DFT results

Q: What does ωB97M-V/SMD//B3LYP-D4 give for the second TS in the aqueous Al-O bond-breaking reaction between H₃PO₄ and the Al(OH)F(H₂O)-OAl(OH)₂(H₂O) cluster model of Al₂O₃ (3 further explicit waters, etchant at 1 mol/L, a path on which the metal first binds the new group; at this point: Al-O breaks and H transfer)?
A: The Al–O(leaving group) Wiberg bond index is 0.14, the IAO net charge q(Al) of the central atom is 1.57 e and the IAO-derived partial atomic charge on the O being displaced is -0.89 e.

Q: What does ωB97M-V/SMD//B3LYP-D4 give for the third intermediate in the aqueous cleavage of the Al-O bond of Al(OH)2(H2O)-OSi(OH)3 (a cluster model of a silicate of Al) by oxalic acid (3 further explicit waters, etchant at 1 mol/L, a path on which the metal first binds the new group; at this point: with the bond whole and a new group other than water on the metal)?
A: The Al–O(leaving group) Wiberg bond index is 0.33, the IAO net charge q(Al) of the central atom is 1.46 e and the IAO-derived partial atomic charge on the O being displaced is -0.87 e.

Task: estimate the ωB97M-V/SMD//B3LYP-D4 result for the second transition state in the aqueous cleavage of the Al-O bond of [Al(OH)3-OSi(OH)3]⁻ (a cluster model of a silicate of Al) by H3PO4 (3 further explicit waters, etchant at 1 mol/L, a path on which the metal first binds the new group; at this point: 2 H transfers).
Answer: Al–O(leaving group) Wiberg bond index 0.40, IAO net charge q(Al) of the central atom 1.46 e and IAO-derived partial atomic charge on the O being displaced -0.99 e

Q: What does ωB97M-V/SMD//B3LYP-D4 give for the third transition state in the aqueous cleavage of the Al-O bond of [Al(OH)3-OSi(OH)3]⁻ (a cluster model of a silicate of Al) by HF2⁻ (3 further explicit waters, etchant at 1 mol/L, a path on which the metal first binds the new group; at this point: Al-O breaks) (remark: continuum solvation is poor at so high a charge)?
A: The Al–O(leaving group) Wiberg bond index is 0.12, the IAO net charge q(Al) of the central atom is 1.55 e and the IAO-derived partial atomic charge on the O being displaced is -1.04 e.

Task: estimate the ωB97M-V/SMD//B3LYP-D4 result for the first transition state in the aqueous cleavage of the Al-O bond of Al(OH)F(H2O)-OAl(OH)2(H2O) (a cluster model of Al2O3) by HF (3 further explicit waters, etchant at 1 mol/L, a path on which the metal first binds the new group; at this point: Al-F forms and H transfer).
Answer: Al–O(leaving group) Wiberg bond index 0.42, IAO net charge q(Al) of the central atom 1.57 e, IAO-derived partial atomic charge on the O being displaced -0.97 e and forming-bond Al–F Wiberg index 0.12

Task: estimate the ωB97M-V/SMD//B3LYP-D4 result for the first transition state in the aqueous cleavage of the Al-O bond of [Al(OH)3-OSi(OH)3]⁻ (a cluster model of a silicate of Al) by H2O2 (keeping its O-O bond) (3 further explicit waters, etchant at 1 mol/L, a path on which the metal first binds the new group; at this point: Al-O forms and 3 H transfers).
Answer: Al–O(leaving group) Wiberg bond index 0.47, IAO net charge q(Al) of the central atom 1.41 e, IAO-derived partial atomic charge on the O being displaced -1.07 e and forming-bond Al–O Wiberg index 0.35

Q: What does ωB97M-V/SMD//B3LYP-D4 give for the first transition state in the aqueous cleavage of the Al-O bond of [Al(OH)3-OSi(OH)3]⁻ (a cluster model of a silicate of Al) by HCl (3 further explicit waters, etchant at 1 mol/L, its parts already together, a path on which the metal first binds the new group; at this point: Al-Cl forms and H transfer)?
A: The Al–O(leaving group) Wiberg bond index is 0.38, the IAO net charge q(Al) of the central atom is 1.38 e, the IAO-derived partial atomic charge on the O being displaced is -0.97 e and the forming-bond Al–Cl Wiberg index is 0.42.

Q: What does ωB97M-V/SMD//B3LYP-D4 give for the first transition state of Al-O bond breaking in the aqueous etching of Al₂O₃ by HCl (modeled with the Al(OH)₂(H₂O)-OAl(OH)₂(H₂O) cluster) (3 further explicit waters, etchant at 1 mol/L, its parts already together, a path on which the metal first binds the new group; at this point: Al-Cl forms)?
A: The Al–O(leaving group) Wiberg bond index is 0.44, the IAO net charge q(Al) of the central atom is 1.51 e, the IAO-derived partial atomic charge on the O being displaced is -0.90 e and the forming-bond Al–Cl Wiberg index is 0.23.

Q: What does ωB97M-V/SMD//B3LYP-D4 give for the second TS in the aqueous Al-O bond-breaking reaction between HF and the AlF₂(H₂O)-OAl(OH)₂(H₂O) cluster model of Al₂O₃ (3 further explicit waters, etchant at 1 mol/L, a path on which the metal first binds the new group; at this point: Al-O breaks)?
A: The Al–O(leaving group) Wiberg bond index is 0.11, the IAO net charge q(Al) of the central atom is 1.57 e and the IAO-derived partial atomic charge on the O being displaced is -0.92 e.

Q: What does ωB97M-V/SMD//B3LYP-D4 give for the first intermediate in the aqueous cleavage of the Al-O bond of [Al(OH)3-OSi(OH)3]⁻ (a cluster model of a silicate of Al) by HF2⁻ (3 further explicit waters, etchant at 1 mol/L, a path on which the metal first binds the new group; at this point: with the bond whole and a new group other than water on the metal) (remark: continuum solvation is poor at so high a charge)?
A: The Al–O(leaving group) Wiberg bond index is 0.58, the IAO net charge q(Al) of the central atom is 1.56 e, the IAO-derived partial atomic charge on the O being displaced is -1.07 e and the Wiberg bond index of the newly formed Al–F bond is 0.55.

Task: estimate the ωB97M-V/SMD//B3LYP-D4 result for the second transition state in the aqueous cleavage of the Al-O bond of [Al(OH)3-OSi(OH)3]⁻ (a cluster model of a silicate of Al) by HF with H3O⁺ (3 further explicit waters, etchant at 1 mol/L, its parts already together, a path on which the metal first binds the new group; at this point: H transfer).
Answer: Al–O(leaving group) Wiberg bond index 0.40, IAO net charge q(Al) of the central atom 1.52 e and IAO-derived partial atomic charge on the O being displaced -0.95 e

Q: What does ωB97M-V/SMD//B3LYP-D4 give for the first transition state in the aqueous cleavage of the Al-O bond of Al(OH)2(H2O)-OSi(OH)3 (a cluster model of a silicate of Al) by HCl (3 further explicit waters, etchant at 1 mol/L, its parts already together, a path on which the metal first binds the new group; at this point: Al-Cl forms)?
A: The Al–O(leaving group) Wiberg bond index is 0.58, the IAO net charge q(Al) of the central atom is 1.48 e, the IAO-derived partial atomic charge on the O being displaced is -1.07 e and the forming-bond Al–Cl Wiberg index is 0.26.